- methylated amorphous SiO2 as a model for SiOCH, with 2.8 Si–CH3 nm⁻² and 1.4 OH nm⁻², reaction [C4H12NSi]* + Ru(dmbd)(CO)3 → [C4H12NSi]Ru(dmbd)(CO)2* + CO (Ru(dmbd)(CO)3 = tricarbonyl(2,3-dimethylbutadiene)ruthenium) at a full inhibitor layer of bis(dimethylamino)dimethylsilane (bound by SiMe2(NMe2)2 + H* → SiC4H12N* + C2H7N; 0.7 per nm²), at a gas pressure of 10 Pa, in a 1.45 nm² simulation cell: transition-state theory on HSE06-D3(BJ)//r2SCAN+rVV10 (remark: not checked against measurements; an unconfirmed saddle; one patch of a glass that a learned potential made; the slab may have a lower form; with estimated vibrations) Arrhenius activation energy of the reaction from the adsorbed state at 250 °C 1.90 eV, common logarithm of the forward reaction rate coefficient (per second, from the adsorbed state) at 250 °C -6.4, lg(k_rev/s⁻¹), T = 250 °C 6.5, decadic logarithm of the reaction probability per incident molecule at 250 °C -19.5
- a-Si3N4 surface bearing 4.3 NH2 groups and 4.3 NH groups per nm², reaction N-H* + Ru(EtCp)2 → N-Ru(EtCp)* + EtCpH (Ru(EtCp)2 = bis(ethylcyclopentadienyl)ruthenium) at a full inhibitor layer of methanesulfonic acid (bound by MeSO3H + NH2* → CH3SO3* + NH3; 3.4 per nm²), at a gas pressure of 10 Pa, in a 1.16 nm² simulation cell: transition-state theory on rev-vdW-DF2//r2SCAN+rVV10 (remark: not checked against measurements; a higher saddle may lie on the way; its edge-sharing tetrahedra may be unusually reactive; one patch of a glass that a learned potential made; the slab has a lower form; with estimated vibrations) Arrhenius activation energy of the reaction from the adsorbed state at 250 °C 4.34 eV, common logarithm of the forward reaction rate coefficient (per second, from the adsorbed state) at 250 °C -28.9, lg(k_rev/s⁻¹), T = 250 °C 5.6, decadic logarithm of the reaction probability per incident molecule at 250 °C -41.6